formula & space group & case & functional & remark & result \\
\hline
AuCu3-type LuGa3 & - & after r2SCAN structural relaxation & LAK & - & ρ₀λ product (constant mean free path approximation) 9.23 ×10⁻¹⁶ Ω m² \\
LaMg2Ni & Cmcm & r2SCAN-relaxed structure, a < c < b & r2SCAN + SOC & - & ρλ along the a axis at constant λ 13.2 ×10⁻¹⁶ Ω m²; ρλ along the b axis at constant λ 35.8 ×10⁻¹⁶ Ω m²; ρ₀λ product along c (constant mean free path approximation) 22.5 ×10⁻¹⁶ Ω m²; ratio λ/⟨σ⟩ of mean free path to direction-averaged conductivity (constant λ) 20.2 ×10⁻¹⁶ Ω m² \\
LaAu2 & P6/mmm & after r2SCAN structural relaxation & HSE06 & the lattice has imaginary phonons at 295 K in one or more functionals & ρλ along the a axis at constant λ 11.0 ×10⁻¹⁶ Ω m²; ρ₀λ product along c (constant mean free path approximation) 16.8 ×10⁻¹⁶ Ω m²; ratio λ/⟨σ⟩ of mean free path to direction-averaged conductivity (constant λ) 12.4 ×10⁻¹⁶ Ω m² \\
NaPt3B & P6/mmm & after r2SCAN structural relaxation & HSE06 & - & ρλ along the a axis at constant λ 15.7 ×10⁻¹⁶ Ω m²; ρ₀λ product along c (constant mean free path approximation) 13.0 ×10⁻¹⁶ Ω m²; ratio λ/⟨σ⟩ of mean free path to direction-averaged conductivity (constant λ) 14.7 ×10⁻¹⁶ Ω m² \\
ordered Mg0.75Hg0.25 & R32 & after r2SCAN structural relaxation & LAK & - & ρλ along the a axis at constant λ 17.0 ×10⁻¹⁶ Ω m²; ρ₀λ product along c (constant mean free path approximation) 18.8 ×10⁻¹⁶ Ω m²; ratio λ/⟨σ⟩ of mean free path to direction-averaged conductivity (constant λ) 17.6 ×10⁻¹⁶ Ω m² \\
ScIr3B & Pm-3m & after r2SCAN structural relaxation & r2SCAN + SOC & - & ρ₀λ product (constant mean free path approximation) 14.0 ×10⁻¹⁶ Ω m² \\
WAlB & Cmcm & r2SCAN-relaxed structure, c < a < b & PBEsol & - & ρλ along the a axis at constant λ 13.8 ×10⁻¹⁶ Ω m²; ρλ along the b axis at constant λ 50.6 ×10⁻¹⁶ Ω m²; ρ₀λ product along c (constant mean free path approximation) 23.1 ×10⁻¹⁶ Ω m²; ratio λ/⟨σ⟩ of mean free path to direction-averaged conductivity (constant λ) 22.1 ×10⁻¹⁶ Ω m² \\
Na2HgPb & Cmcm & r2SCAN structure, axes c < b < a & PBEsol & - & ρλ along the a axis at constant λ 134 ×10⁻¹⁶ Ω m²; ρλ along the b axis at constant λ 29.8 ×10⁻¹⁶ Ω m²; ρ₀λ product along c (constant mean free path approximation) 30.2 ×10⁻¹⁶ Ω m²; ratio λ/⟨σ⟩ of mean free path to direction-averaged conductivity (constant λ) 40.5 ×10⁻¹⁶ Ω m² \\
hexagonal close-packed Os & - & - & PBEsol & not checked against measurements & ρλ along the a axis at constant λ 6.40 ×10⁻¹⁶ Ω m²; ρ₀λ product along c (constant mean free path approximation) 4.33 ×10⁻¹⁶ Ω m²; ρλ averaged over directions at constant λ 5.52 ×10⁻¹⁶ Ω m² \\
CsHg & P-1 & r2SCAN-relaxed structure, a < b < c & r2SCAN & - & ratio λ/⟨σ⟩ of mean free path to direction-averaged conductivity (constant λ) 46.2 ×10⁻¹⁶ Ω m² \\
Al & Fm-3m & after r2SCAN structural relaxation & HSE06 & - & ρ₀λ product (constant mean free path approximation) 5.21 ×10⁻¹⁶ Ω m² \\
TiNiSi-type YPdAl & - & r²SCAN meta-GGA geometry, axes labelled c, a, b from longest to shortest & LAK & - & ρλ along the a axis at constant λ 18.7 ×10⁻¹⁶ Ω m²; ρλ along the b axis at constant λ 16.8 ×10⁻¹⁶ Ω m²; ρ₀λ product along c (constant mean free path approximation) 25.9 ×10⁻¹⁶ Ω m²; ratio λ/⟨σ⟩ of mean free path to direction-averaged conductivity (constant λ) 19.8 ×10⁻¹⁶ Ω m² \\
L21 Au2ZrIn & - & after r2SCAN structural relaxation & HSE06 & - & ρ₀λ product (constant mean free path approximation) 14.5 ×10⁻¹⁶ Ω m² \\
Li2PdAl & F-43m & - & r2SCAN + SOC & not checked against measurements & ρ₀λ product (constant mean free path approximation) 8.29 ×10⁻¹⁶ Ω m² \\
YIrGe2 & Immm & r2SCAN-relaxed structure, a < b < c & HSE06 & - & ρλ along the a axis at constant λ 13.4 ×10⁻¹⁶ Ω m²; ρλ along the b axis at constant λ 55.8 ×10⁻¹⁶ Ω m²; ρ₀λ product along c (constant mean free path approximation) 44.8 ×10⁻¹⁶ Ω m²; ratio λ/⟨σ⟩ of mean free path to direction-averaged conductivity (constant λ) 26.1 ×10⁻¹⁶ Ω m² \\
Ba3CrN3 & P63/m & after r2SCAN structural relaxation & LAK & the structure isn't fully relaxed & ρλ along the a axis at constant λ 1960 ×10⁻¹⁶ Ω m²; ρ₀λ product along c (constant mean free path approximation) 39.7 ×10⁻¹⁶ Ω m²; ratio λ/⟨σ⟩ of mean free path to direction-averaged conductivity (constant λ) 114 ×10⁻¹⁶ Ω m² \\
CaPdIn2 & Cmcm & r2SCAN-relaxed structure, a < c < b & r2SCAN + SOC & - & ρλ along the a axis at constant λ 15.8 ×10⁻¹⁶ Ω m²; ρλ along the b axis at constant λ 21.6 ×10⁻¹⁶ Ω m²; ρ₀λ product along c (constant mean free path approximation) 13.0 ×10⁻¹⁶ Ω m²; ratio λ/⟨σ⟩ of mean free path to direction-averaged conductivity (constant λ) 16.1 ×10⁻¹⁶ Ω m² \\
LaZnGa & P63/mmc & after r2SCAN structural relaxation & r2SCAN + SOC & - & ρλ along the a axis at constant λ 28.5 ×10⁻¹⁶ Ω m²; ρ₀λ product along c (constant mean free path approximation) 37.7 ×10⁻¹⁶ Ω m²; ratio λ/⟨σ⟩ of mean free path to direction-averaged conductivity (constant λ) 31.0 ×10⁻¹⁶ Ω m² \\
Hf2Ni2Sn & P4/mbm & after r2SCAN structural relaxation & LAK & - & ρλ along the a axis at constant λ 42.5 ×10⁻¹⁶ Ω m²; ρ₀λ product along c (constant mean free path approximation) 7.96 ×10⁻¹⁶ Ω m²; ratio λ/⟨σ⟩ of mean free path to direction-averaged conductivity (constant λ) 17.4 ×10⁻¹⁶ Ω m² \\
ScOsGe & P-62m & after r2SCAN structural relaxation & LAK & - & ρλ along the a axis at constant λ 311 ×10⁻¹⁶ Ω m²; ρ₀λ product along c (constant mean free path approximation) 14.1 ×10⁻¹⁶ Ω m²; ratio λ/⟨σ⟩ of mean free path to direction-averaged conductivity (constant λ) 38.8 ×10⁻¹⁶ Ω m² \\
YTe3 & Cmcm & r2SCAN structure, axes a < c < b & r2SCAN & without dispersion, so weakly bound layers or chains may lie too far apart & ρλ along the a axis at constant λ 14.1 ×10⁻¹⁶ Ω m²; ρλ along the b axis at constant λ 3440 ×10⁻¹⁶ Ω m²; ρ₀λ product along c (constant mean free path approximation) 14.1 ×10⁻¹⁶ Ω m²; ratio λ/⟨σ⟩ of mean free path to direction-averaged conductivity (constant λ) 21.2 ×10⁻¹⁶ Ω m² \\
LaIn3 & Pm-3m & after r2SCAN structural relaxation & HSE06 & - & ρ₀λ product (constant mean free path approximation) 12.5 ×10⁻¹⁶ Ω m² \\
YRh3C & Pm-3m & after r2SCAN structural relaxation & r2SCAN & - & ρ₀λ product (constant mean free path approximation) 72.3 ×10⁻¹⁶ Ω m² \\
Y2CdGe2 & P4/mbm & r2SCAN structure & r2SCAN & - & ρλ along the a axis at constant λ 39.3 ×10⁻¹⁶ Ω m²; ρ₀λ product along c (constant mean free path approximation) 21.3 ×10⁻¹⁶ Ω m²; ratio λ/⟨σ⟩ of mean free path to direction-averaged conductivity (constant λ) 30.7 ×10⁻¹⁶ Ω m² \\